Q: What does r²SCAN+rVV10, without spin-orbit coupling, over all directions give for Zn2TeSe (P-4m2, No. 115)?
A: The electron effective mass is 0.14 electron masses.

Task: estimate the HSE06 with spin-orbit coupling where it matters, over all directions result for spinel cadmium indate.
Answer: electron effective mass 0.23 electron masses

Q: What does r²SCAN, without spin-orbit coupling, over all directions give for sodium orthosilicate (P-1, No. 2)?
A: The electron effective mass is 0.49 electron masses.

Q: What does r²SCAN+rVV10, without spin-orbit coupling, over all directions give for CdBaF4 (I41/amd, No. 141)?
A: The electron effective mass is 0.53 electron masses.

Q: What does HSE06 with spin-orbit coupling where it matters, over all directions give for CdLaAsO (P4/nmm, No. 129) (carriers: electrons)?
A: The electron effective mass is 0.46 electron masses.

Task: estimate the HSE06 with spin-orbit coupling where it matters, over all directions result for Cd2BaO3 (Imm2, No. 44) (carriers: electrons).
Answer: electron effective mass 0.29 electron masses

Task: estimate the HSE06 with spin-orbit coupling where it matters, over all directions result for CaSiTeO6 (P312, No. 149).
Answer: electron effective mass 0.56 electron masses

Q: What does r²SCAN+rVV10, without spin-orbit coupling, over all directions give for MoYN3 (Pna21, No. 33)?
A: The electron effective mass is 0.88 electron masses.

Q: What does r²SCAN+rVV10 give for InCd2AgSe4 (I-42m, No. 121)?
A: The electron effective mass is 0.09 electron masses.

Q: What does HSE06 with spin-orbit coupling where it matters, over all directions give for ZnSrAsF (P4/nmm, No. 129)?
A: The electron effective mass is 0.25 electron masses.

Task: estimate the r²SCAN, without spin-orbit coupling, over all directions result for Ga4HgSb4Te (R3m, No. 160).
Answer: electron effective mass 0.02 electron masses

Q: What does HSE06 with spin-orbit coupling where it matters, over all directions give for AlTlTe2 (I4/mcm, No. 140)?
A: The electron effective mass is 0.43 electron masses.

Q: What does HSE06 with spin-orbit coupling where it matters, over all directions give for silicon monoselenide (Pmna, No. 53)?
A: The electron effective mass is 0.40 electron masses.

Q: What does HSE06 with spin-orbit coupling where it matters, over all directions give for Ga4HgAs4S (I-4, No. 82) (carriers: electrons)?
A: The electron effective mass is 0.07 electron masses.

Q: What does r²SCAN, over all directions give for rocksalt yttrium nitride (Fm-3m, No. 225)?
A: The electron effective mass is 0.23 electron masses.

Q: What does HSE06 with spin-orbit coupling where it matters, over all directions give for Ag2GaBSe4 (I-4)?
A: The electron effective mass is 0.15 electron masses.

Q: What does r²SCAN+U+rVV10, without spin-orbit coupling, over all directions give for barium hexafluorotitanate (R-3m, No. 166)?
A: The electron effective mass is 9.53 electron masses.

Task: estimate the r²SCAN, without spin-orbit coupling, over all directions result for zincblende cadmium telluride.
Answer: electron effective mass 0.10 electron masses
When it is measured, the electron mass is 0.096 m_e (298 K, density-of-states).

Q: What does r²SCAN+rVV10, without spin-orbit coupling, over all directions give for Sn3BaO4 (P-62c, No. 190)?
A: The electron effective mass is 0.75 electron masses.

Q: What does HSE06 with spin-orbit coupling where it matters, over all directions give for AlZnAsS (R3m, No. 160)?
A: The electron effective mass is 0.21 electron masses.

Q: What does r²SCAN+rVV10, without spin-orbit coupling, over all directions give for AgMg2InS4 (Pmn21)?
A: The electron effective mass is 0.25 electron masses.

Task: estimate the HSE06 with spin-orbit coupling where it matters, over all directions result for GaZnCuSe3 (Cm, No. 8).
Answer: electron effective mass 0.13 electron masses

Q: What does HSE06 with spin-orbit coupling where it matters, over all directions give for tetragonal TlInTe2 (I4/mcm)?
A: The electron effective mass is 0.31 electron masses.

Task: estimate the HSE06 with spin-orbit coupling where it matters, over all directions result for Ba3Ge2Sb4 (P21/c, No. 14).
Answer: electron effective mass 0.65 electron masses

Task: estimate the HSE06 with spin-orbit coupling where it matters, over all directions result for stannite CZTS.
Answer: electron effective mass 0.19 electron masses

Q: What does r²SCAN+rVV10, without spin-orbit coupling, over all directions give for scheelite hafnium germanate?
A: The electron effective mass is 0.89 electron masses.

Q: What does HSE06 with spin-orbit coupling where it matters, over all directions give for ZnLaGeH (P3m1, No. 156)?
A: The electron effective mass is 0.26 electron masses.

Q: What does HSE06 with spin-orbit coupling where it matters, over all directions give for antiperovskite Sr3GeO (Pnma, No. 62)?
A: The electron effective mass is 0.26 electron masses.

Task: estimate the HSE06 with spin-orbit coupling where it matters, over all directions result for delafossite silver indium oxide (R-3m, No. 166).
Answer: electron effective mass 0.33 electron masses

Q: What does r²SCAN+rVV10, without spin-orbit coupling, over all directions give for strontium hexafluorozirconate (Cmme, No. 67)?
A: The electron effective mass is 9.40 electron masses.

Q: What does r²SCAN+rVV10, without spin-orbit coupling, over all directions give for WSn3O6 (C2/c, No. 15)?
A: The electron effective mass is 1.55 electron masses.

Task: estimate the r²SCAN+rVV10, without spin-orbit coupling, over all directions result for yttrium indium oxide (P63cm, No. 185).
Answer: electron effective mass 0.41 electron masses